Calculated properties

Rb$_2$CuVSe$_4$ in Fddd, No. 70 by r2SCAN+rVV10 shifted to the HSE06 gap => refractive index at long wavelengths 2.41, electronic permittivity 5.80, refractive index at 589 nm 2.89, birefringence at long wavelengths 0.275, birefringence at 589 nm 0.505, onset of direct absorption at 1 per μm 2.23 eV
Pr$_3$Au$_6$Sn$_5$ in Pmmn, No. 59 by r²SCAN => nearest neighbours (Au–Sn) 2.67 Å, nearest neighbours (Au–Au) 2.88 Å, nearest neighbours (Pr–Au) 3.28 Å
RhSn$_2$ in I4/mcm, No. 140 by r²SCAN => unscreened plasma energy of free electrons 5.10 eV, least unscreened plasma energy over polarisations 4.30 eV, lowest plasmon 15.47 eV, plasmonic quality −ε1/ε2 at 633 nm 0.05, sunlight absorbed by an opaque piece 41 %, daylight through a 10 nm film 23 %
Rb$_2$AgNbO$_4$ in I-4, No. 82 by r²SCAN => electrons per atom (filled shells, Rb 4p) 5.9, band centre from the valence band top (filled shells, Rb 4p) -10.42 eV, electrons per atom (filled shells, Ag 4d) 9.9, band centre from the valence band top (filled shells, Ag 4d) -1.92 eV, electrons per atom (filled shells, Nb 4d) 2.8, band centre from the valence band top (filled shells, Nb 4d) -3.79 eV
Ca$_6$Au$_2$Ga in Fmmm, No. 69 by r²SCAN => unscreened plasma energy of free electrons 3.01 eV, least unscreened plasma energy over polarisations 2.31 eV, lowest plasmon 10.23 eV, plasmonic quality −ε1/ε2 at 633 nm 1.4, sunlight absorbed by an opaque piece 30 %, daylight through a 10 nm film 52 %
HfCoAs$_2$ in P4/nmm, No. 129 by r²SCAN => calculated band gap with spin-orbit coupling 0.00 eV
Hf$_3$CuBi in C2/m, No. 12 by r²SCAN => absorption of a small sphere in water (400 to 700 nm) 15 μm²/μm³, absorption of a small sphere in water (700 to 1350 nm) 5.1 μm²/μm³
Tm8CoIn3 in P63mc by r²SCAN => bulk modulus 60 GPa
Cs$_3$Cd$_2$Br$_5$Cl$_2$ in I4/mmm, No. 139 by r2SCAN+rVV10 => electron mass (in the ab plane) 0.29 m_e, electron mass (along c) 3.9 m_e
Ti$_2$CuGa in P4/mmm, No. 123 by r²SCAN => mean Bader charge (Ti) 1.07 e, mean Bader charge (Cu) -1.09 e, mean Bader charge (Ga) -1.06 e
K3GdGe3O8(OH)2 in Pnma by HSE => calculated band gap 5.51 eV
ZrTa$_3$ in Cmmm, No. 65 by r²SCAN => states at the Fermi level per eV per atom of its element (Zr 4d) 1.43, states at the Fermi level per eV per atom of its element (Ta 5d) 1.10
Ca$_6$Co$_3$ScO$_{12}$ in C2, No. 5 by r2SCAN+U => elastic constant (C44) 65.1 GPa, elastic constant (C55) 107 GPa, elastic constant (C66) 70.5 GPa, elastic constant (C15) 38.6 GPa, elastic constant (C25) -12.7 GPa, elastic constant (C35) 11.8 GPa
Fe$_5$Ge$_3$ in C2/c, No. 15 by r²SCAN => electrons per atom (filled shells, Fe 3d) 6.8, band centre from the Fermi level (filled shells, Fe 3d) -2.86 eV, electrons per atom (filled shells, Ge 4s) 1.5, band centre from the Fermi level (filled shells, Ge 4s) -9.57 eV, electrons per atom (filled shells, Ge 4p) 3.1, band centre from the Fermi level (filled shells, Ge 4p) -4.26 eV
La$_3$ZnSi in P-1, No. 2 by r²SCAN => shear modulus 12.4 GPa, Young's modulus 33.5 GPa, Poisson ratio 0.35, density 5.76 g/cm³, hydrostatic bulk modulus 33.9 GPa, universal anisotropy index 3.6
CsRbPbS2 in C2/m by r2SCAN+rVV10 => mean electron effective mass 0.60 electron masses
RbInUCl$_6$ in P-31c, No. 163 by r2SCAN+U => electron density of states mass 21 m_e, effective density of conduction states at 300 K 2.4e+21 per cm³, distance to the next conduction band of its spin 0.00 eV, distance to the conduction bottom of the other spin 0.89 eV, hole mass 4.5 m_e, hole density of states mass 3.1 m_e
YScMgGa in F-43m, No. 216 by r²SCAN => absorption of a small sphere in water (400 to 700 nm) 14 μm²/μm³, absorption of a small sphere in water (700 to 1350 nm) 3.9 μm²/μm³
MgTiNi4 in F-43m by r²SCAN => bulk modulus 173 GPa
CaMn$_4$Sb$_{12}$ in Im-3, No. 204 by r²SCAN => volume 26.0 Å³ per atom
Pd$_6$CuAg$_2$ in C2/m, No. 12 by r²SCAN => elastic constant (C11) 223 GPa, elastic constant (C12) 141 GPa, elastic constant (C13) 114 GPa, elastic constant (C22) 197 GPa, elastic constant (C23) 143 GPa, elastic constant (C33) 215 GPa
KCo$_4$(PO$_4$)$_3$ in Pnnm, No. 58 by r2SCAN+U shifted to the HSE06 gap => refractive index at 589 nm (along a) 1.71, refractive index at 589 nm (along b) 1.69, refractive index at 589 nm (along c) 1.71
Sc$_2$Pt$_6$Al$_{15}$ in Cmcm, No. 63 by r²SCAN => formation energy -0.96 eV per atom
Sr3Ca4Mg in P4/mmm by r²SCAN => interband ε2 (3 eV) 2.5, interband ε2 (5 eV) 2.2
CeRuPO in P4/nmm, No. 129 by r²SCAN => reflectance (450 nm) 35 %, reflectance (550 nm) 38 %, reflectance (633 nm) 40 %, reflectance (650 nm) 41 %
RaCuScSe$_3$ in Cmcm, No. 63 by r2SCAN+rVV10 => calculated band gap 0.87 eV
Cu7PSe6 in Pna21 by r²SCAN => formation energy -0.13 eV per atom
EuAl$_2$O(BO$_3$)$_2$ in R32, No. 155 by r²SCAN => mean Bader charge (Eu) 1.66 e, mean Bader charge (Al) 2.58 e, mean Bader charge (B) 2.43 e, mean Bader charge (O) -1.67 e
Rb$_4$N$_2$Cl$_3$ in C2/c, No. 15 by r2SCAN+rVV10 => nearest neighbours (N–N) 1.17 Å, nearest neighbours (Rb–N) 2.89 Å, nearest neighbours (Rb–Cl) 3.16 Å
CaYGa$_6$ in Pmm2, No. 25 by r²SCAN => mean Bader basin volume (Ca) 13.9 Å³, mean Bader basin volume (Y) 17.0 Å³, mean Bader basin volume (Ga) 21.2 Å³
TaW$_2$Mo in Pmmm, No. 47 by r²SCAN => mean Bader basin volume (Ta) 14.3 Å³, mean Bader basin volume (W) 17.3 Å³, mean Bader basin volume (Mo) 16.0 Å³
Sr$_2$La$_4$Mg$_2$RuO$_{12}$ in I4/mmm, No. 139 by r²SCAN => plasma frequency 1.51 eV, rms Fermi velocity 4.41 ×10⁵ m/s, resistivity times mean free path 98.7 ×10⁻¹⁶ Ω m², lowest plasma frequency 0.01 eV, highest plasma frequency 1.85 eV, resistivity times mean free path along best axis 65.8 ×10⁻¹⁶ Ω m²